DFT results

At the r2SCAN+rVV10 level, InMe3 adsorbed on Si(100)-(2×1), with one OH and one H on each dimer, and every OH on the same side of the row (molecular adsorbate, areal density 0.85 nm⁻²) shows a net Bader charge on the adsorbate of -0.03 e and a vacuum level shift on adsorption of 0.31 eV.
According to r2SCAN+rVV10, one Xe atom in densified amorphous SiO$_2$ network (site of lowest insertion energy in one supercell, nearest atom of the unperturbed glass 2.77 Å from its center, tightest contact Xe–O 3.00 Å) (remark: not checked against measurements; the glass is a bond-switching model) has a solution energy (from the free gas, negative if bound) of 0.77 eV and a zero-point correction to the solution energy of 0.02 eV.
At the r2SCAN+rVV10 level, Sc adatom on free-standing 1H-MoSe$_2$ monolayer with a MoSe_6 vacancy, one Mo removed with all six nearest Se (remark: this method missed its lab check; includes a lasting relaxation of the sheet; the empty opening is metastable) shows a binding energy (at its deepest site, against the free atom, positive if bound) of 7.07 eV, an energy relative to bulk Sc (at its deepest site) of -2.87 eV and an energy relative to an adatom on the pristine sheet (at its deepest site) of -5.07 eV.
According to ωB97M(2)//PBE0-D3(BJ), the gas-phase reaction Al(CH3)ClF → AlClF + CH3 (remark: not checked against measurements) has a reaction enthalpy at 298 K of 354.8 kJ/mol.
According to LDA on r2SCAN+rVV10 geometries, a Pca2_1 HfO$_2$ (001) slab in vacuum (6 cation layers) (polar axis: c, cell: 1x2 (52 Å²), adsorbates per cell: 2 each of OH⁻ (positive face) and H⁺ (negative face), dopants per cell: 2 Nd on Hf sites (middle layers), O vacancies per cell: 1) (remark: not checked against measurements; the doped film is only metastable) has a solution energy (taking up hexagonal Nd2O3 and giving off monoclinic HfO2) of -0.096 eV per Nd.
At the DD-RSH-CAM level, a Fe-on-Y substitution in YAl$_3$N$_4$ [Cm] (ordered alloy) (remark: less sure for a partly filled d or f shell; this method missed its lab check) shows a transition level above valence band (+1/0) of 0.80 eV, a transition level below conduction band (+1/0) of 3.47 eV, a transition level above valence band (0/-1) of 3.65 eV and a transition level below conduction band (0/-1) of 0.62 eV.
At the HSE06 on r2SCAN geometries level, a Zn atom (bonded to 3 O and 1 H; to 4 O without the defect; 1.72 Å from the defect) at interstitial H (charge -1; as H on metal; nearest metals Zn at 1.7 Å, Zn at 1.7 Å, Zn at 2.7 Å, In at 2.9 Å and Zn at 3.0 Å) in amorphous In-Ga-Zn oxide (In:Ga:Zn = 1:1:2) (remark: such values missed their lab check; a learned potential made the glass; usually not the lowest form at this charge; the sign means little, as η is near 1) shows a quadrupole coupling C_Q of ⁶⁷Zn of -16.5 MHz.
According to r2SCAN ΔSCF, an In atom (with a share of the trapped electrons; neighbours O at 2.12, 2.33 and 2.40 Å; H at 2.43 Å; nearest metal In at 2.84 Å; 1.89 Å from the defect) at an O vacancy holding one H (charge -1; as H on metal; the missing O was bonded to 3 In and 1 Zn; nearest metals In at 1.9 Å, Zn at 2.3 Å, In at 2.3 Å, In at 2.5 Å and In at 3.7 Å) in amorphous In-Ga-Zn-O (In:Ga:Zn = 5:1:3) (remark: not checked against measurements; a learned potential made the glass; it may ionize in a larger cell; metals trap two of the electrons, and in HSE06 such forms are almost never as stable as charge +1; without the cell's charged background, about 0.2 eV higher per unit of positive charge) has a core-level In 3d binding-energy shift (relative to its element's mean in the defect-free film) of -0.35 eV.
At the HSE level, a Fe-on-In substitution in bixbyite diindium trioxide (0 charge state, spin-5/2, at the In site with 6 O neighbors at an average distance of 2.19 Å, near-C2 symmetry) shows a net spin on all the Fe atoms of 4.32 electrons, a net spin on all the In atoms of 0.02 electrons and a net spin on all the O atoms of 0.66 electrons.
According to r2SCAN-D4/SMD//B3LYP-D4 with no outer waters, the aqueous conversion of [Co(C5H10NO2S)(H2O)3]⁺ (octahedral, quartet, ligand bound by 1 amine N, 1 carboxyl O and 1 thioether S) to [Co(C5H10NO2S)(H2O)2]⁺ (square pyramidal, quartet, ligand bound by 1 amine N, 1 carboxyl O and 1 thioether S) (balanced by liquid water; ligand, in any protonation state: L-methioninate) (remark: not checked against measurements) has a standard Gibbs energy change at 25 °C of 16.4 kJ/mol.
According to scalar-relativistic ωB97M-V, an isolated pair of neutral Mn and Re atoms (lowest electronic state found, head-on collision, by centre-of-mass energy) (remark: not checked against measurements) has a distance of closest approach (at 300 eV) of 0.843 Å, a distance of closest approach (at 1000 eV) of 0.637 Å and a distance of closest approach (at 3000 eV) of 0.4608 Å.
At the r²SCAN level, t-HfO$_2$:Sm (P42/nmc) with 6.25% Sm on the cation sublattice and 1.56% charge-compensating V_O on the O sublattice (0 GPa, Hf$_{30}$Sm$_2$O$_{63}$ quasirandom supercell, single configuration) (remark: not checked against measurements; the tetragonal cell is distorted, and is tetragonal only on average) shows a shortest edge of the pseudocubic cell of 5.094 Å, a middle edge of the pseudocubic cell of 5.119 Å and a longest edge of the pseudocubic cell of 5.166 Å.
At the HSE06 on r2SCAN geometries level, an O atom (bonded to 2 In, 1 Ga and 1 Zn; 2.72 Å from the defect) at an O vacancy holding one H (charge +1; as H on metal; the missing O was bonded to 3 In and 1 Ga; nearest metals Ga at 2.1 Å, In at 2.2 Å, In at 2.3 Å, In at 2.6 Å and Zn at 3.6 Å) in amorphous In-Ga-Zn-O (In:Ga:Zn = 3:2:1) (remark: such values missed their lab check; a learned potential made the glass) shows a quadrupole coupling C_Q of ¹⁷O of -3.28 MHz.
At the ωB97M-V/SMD//B3LYP-D4 level, Ga–O bond cleavage in GaF$_2$(H$_2$O)-OGa(OH)$_2$(H$_2$O) (a cluster model of Ga$_2$O$_3$) by HF in aqueous solution (with 3 extra explicit water molecules and 1 M etchant, route where the new group first attaches to the metal) (remark: this method missed its lab check; the metal has fewer neighbors than in many solids, so may react far more easily than its film; the metal may hold too few waters; ωB97M-V's barriers on metals are below measured ones; forms with a further bridge, which can be much lower, were left out) shows a Gibbs energy barrier at 25 °C (largest rise from the reactants or any minimum reached first) of 20.7 kJ/mol and a log10 of the Eyring rate per bond in s⁻¹ (25 °C, 1 mol/L of etchant) of 9.2.
At the ωB97M-V without VV10//ωB97X-D3(BJ) level, gaseous TaF5(NHMe2) (name: (dimethylamine)pentafluorotantalum) (remark: not checked against measurements) shows a mean static electronic polarizability of 11.2 Å³.
At the B2GP-PLYP-D3(BJ)//ωB97X-D3(BJ) level, dissociative ionization of gaseous AlCl₃ into AlCl₂ + Cl⁺ + 2 e⁻ by electron impact (remark: not checked against measurements) shows a thermochemical threshold energy at 0 K of 17.77 eV.
According to PBE0-D3(BJ)//ωB97X-D3(BJ), the gas-phase dissociative ionization e⁻ + Zn(SMe) → Zn + SMe⁺ + 2 e⁻ (remark: not checked against measurements) has a thermochemical threshold energy at 0 K of 10.13 eV.
According to r2SCAN+rVV10, HfO$_2$ in the tetragonal P42/nmc phase (on a (001) polar-phase template at -2% epitaxial strain, each phase in its own minimum-energy orientation) has a mean Bader charge of Hf of 2.74 e and a mean Bader charge of O of -1.37 e.
According to r²SCAN, S on the Si site at the (114)[1$\bar{1}$0] symmetric tilt grain boundary in C11b MoSi$_2$ (one Si atom replaced by solute per 0.81 nm² of GB, 0.7 Å from the boundary plane) (remark: not checked against measurements) has a segregation energy from a substitutional site in bulk MoSi2 (negative if bound) of -0.69 eV.
At the r2SCAN-D4//ωB97X-D3(BJ) level, the gas-phase bond fission of NH$_2$Cl yielding NHCl + H (remark: not checked against measurements) shows a bond dissociation energy at 0 K of 3.64 eV.
According to ωB97M-V//ωB97X-D3(BJ), MnH⁻ formation from gaseous MnH(CO) by electron-induced dipolar dissociation with loss of CO⁺ (remark: not checked against measurements) has a thermochemical threshold energy at 0 K of 13.99 eV.
At the LAK level, Li$_2$AuSn$_2$ [I4$_1$/amd] (r²SCAN geometry) shows a ballistic conductance per area (across the (001) plane) of 0.318 ×10¹⁵ S/m², a ballistic conductance per area (across the (100) plane) of 0.420 ×10¹⁵ S/m², a ballistic conductance per area (across the (110) plane) of 0.422 ×10¹⁵ S/m², a ballistic conductance per area (across the (101) plane) of 0.418 ×10¹⁵ S/m² and a ballistic conductance per area (across the (111) plane) of 0.420 ×10¹⁵ S/m².
According to LAK on r2SCAN geometries, a Zn atom (neighbours O at 1.91, 1.94, 1.97 and 2.08 Å; nearest metal Zn at 2.92 Å; 3.63 Å from the defect) at interstitial H (charge 0; as H on metal; nearest metals Zn at 1.8 Å, Zn at 1.9 Å, Zn at 2.9 Å, Zn at 2.9 Å and Ga at 3.2 Å) in amorphous In-Ga-Zn-O (In:Ga:Zn = 1:1:4) (remark: a learned potential made the glass; this form is never the stable one in HSE06) has a net s spin on the atom (in its PAW sphere) of -0.001 electrons, a net p spin on the atom (in its PAW sphere) of 0.000 electrons and a net d spin on the atom (in its PAW sphere) of 0.009 electrons.
At the HSE06 on r2SCAN geometries level, Ga on As's site at the As core of the 30° Shockley partial in gallium monoarsenide [F$\bar{4}$3m] (Burgers vector 1/6⟨112⟩, line along ⟨110⟩, glide plane (111), core structure: glide set, with its core atoms paired along the line, one defect per 16.0 Å of line) (remark: not checked against measurements; includes the potential of a charged line, which depends on the cell) shows a transition level above the bulk valence band (0/-1, at the core) of 0.46 eV and a transition level above the bulk valence band (-1/-2, at the core) of 0.72 eV.
At the B2GP-PLYP-D3(BJ)//ωB97X-D3(BJ) level, the gas-phase dissociative ionization e⁻ + SiI2 → SiI⁺ + I + 2 e⁻ (remark: not checked against measurements) shows a thermochemical threshold energy at 0 K of 9.99 eV.
At the DD-r2SCAN level, interstitial Rh in wurtzite GaN [P63mc] (net spin 2 μB at charge +1 and 1 μB at charge 0) (remark: such values missed their lab check) shows a relaxation energy (charge +1, from the geometry of charge 0) of 0.92 eV.
At the PBE0-D3(BJ)//ωB97X-D3(BJ) level, the gas-phase DEA channel Rh(CO)(N$_2$) + e⁻ → Rh(CO)⁻ + N$_2$ (remark: not checked against measurements) shows a thermochemical threshold energy at 0 K of -0.30 eV.
According to r2SCAN+rVV10, Mg/Hf co-substituted wurtzite AlN with cation-site fractions of 8.33% Mg and 8.33% Hf (film orientation (0001), +2% biaxial strain, Al$_{40}$Mg$_4$Hf$_4$N$_{48}$ simulation cell, one quasi-random structure) has a mean Born effective charge of Al (perpendicular to c) of 2.57 e, a mean Born effective charge of Al (along c) of 2.76 e, a mean Born effective charge of Mg (perpendicular to c) of 1.83 e, a mean Born effective charge of Mg (along c) of 2.08 e, a mean Born effective charge of Hf (perpendicular to c) of 3.49 e and a mean Born effective charge of Hf (along c) of 4.16 e.
At the HSE06 (relaxed in HSE06) level, interstitial O in amorphous In-Ga-Zn oxide (In:Ga:Zn = 1:3:6) (at a site where it rests at charge 0 as a peroxide ion, with O bonded to Zn at 2.04 Å, In at 2.27 Å, Zn at 2.34 Å, and O bonded to Zn at 1.99 Å, Zn at 2.12 Å, Fermi level at the conduction band minimum, against ½O2) (remark: a learned potential made the glass; not checked against measurements, and a related check on crystals missed; one site in one model) shows a formation energy (charge 0) of 1.00 eV, a formation energy (charge -1) of 0.07 eV and a formation energy (charge -2) of -1.20 eV.
At the DFT-LDA level, a 4-layer stack of InSe in AbbA BaaB AbbA BaaB stacking (sites labeled bottom to top, uppercase for anions and lowercase for cations) (remark: not checked against measurements) shows a mean electrostatic potential at layer 2's atoms minus layer 1's (from the bottom) of 17.7 mV, a mean electrostatic potential at layer 3's atoms minus layer 2's (from the bottom) of 0.0 mV and a mean electrostatic potential at layer 4's atoms minus layer 3's (from the bottom) of -17.7 mV.
According to rev-vdW-DF2//PBE0-D3(BJ), the gas-phase reaction Ru(tmm)(CO)3 → Ru(tmm)(CO)2 + CO (tmm: trimethylenemethane) (remark: the same calculation in ωB97M-V missed its lab check) has a reaction enthalpy at 298 K of 195.7 kJ/mol.
According to ωB97M-V//ωB97X-D3(BJ), the gas-phase dissociative electron attachment e⁻ + ScH(NHMe)2 → ScH(NHMe) + NHMe⁻ (remark: not checked against measurements) has a thermochemical threshold energy at 0 K of 3.68 eV.